1. hydroxyl-terminated wurtzite ZnO(0001) with bridging OH at a surface density of 5.6 nm⁻², surface Zn atom (bonded to 5 O; 1.2 Å below the adsorbate-free surface's top heavy atom; one of 2 alike) beside the adsorbed product of the step OH* + EtSH → SEt* + H2O, 0.92 nm⁻² coverage: HSE06 ΔSCF on r2SCAN+rVV10 geometries (remark: its lab check passed, but had no case like this; the slab has an unscreened polarization field; the slab's own field lowers the top's lines by roughly 0.2 eV against the substrate's; the product may have lower forms) zinc 2p3/2 core-electron binding energy shift (ΔCEBE) from the same level in the substrate 0.20 eV
2. amorphous InGaZnO4 with 6.9 OH per nm², surface Zn atom (bonded to 3 O, and to O of the adsorbate; 1.0 Å below the adsorbate-free surface's top heavy atom) beside reacted CO2 (turned into CHO3 (with OH from the slab, on In and Zn)), coverage 0.86 per nm²: PBEsol ΔSCF on r2SCAN+rVV10 geometries (remark: its lab check passed, but had no case like this; one small patch, and a learned potential made the glass; the surface is metastable, as it has a lower form; other products may be lower) zinc 2p3/2 core-electron binding energy shift (ΔCEBE) from the same level in the substrate 0.86 eV